First-principles data

HSE run on R-phase BiFeO3, substitutional Li impurity at the Fe site, site fraction 1/8 (remark: doubtful: it includes the strain energy of another functional's geometry) finished: energy of substitution = 3.3 eV
r²SCAN run on BaBF5 (Pmn2_1), substitutional Ge impurity at the B site, site fraction 1/4 finished: total magnetic moment per cell = 1 Bohr magnetons, max. atomic spin moment ms = 0.196 Bohr magnetons
r²SCAN run on LaRh2Si2 (Fmmm) finished: volume per atom = 18 Å³/atom
r²SCAN run on Mn4Al4Si3Ge (I4mm) finished: magnetic moment = 0.6 μ_B/atom
r2SCAN-L run on Y2PdCu3Ga4 (P-4m2), neutral Ga vacancy (site 3 of 3), 30 atoms per supercell finished: density of states N(E) averaged over approximately EF ± 0.4 eV = 0.496 states/eV per atom
r²SCAN run on CaLaRu2Sn2 (P4mm), substitutional Bi impurity at the Sn site (site 2 of 2), site fraction 1/8 finished: density of states N(E) averaged over approximately EF ± 0.4 eV = 0.554 states/eV per atom
GGA-PBEsol run on SrGaP (Pnma) finished: ΔHf = -0.8 eV per atom
GGA-PBEsol run on PdNiSn2 (P-3m1) finished: compression modulus = 125 GPa